| Crystal | Symmetry | Theory | Bulk elastic modulus [GPa] |
|---|---|---|---|
| In3Ga2N4As | I-4m2 | PET-OMat-S (machine-learned potential) | 106 |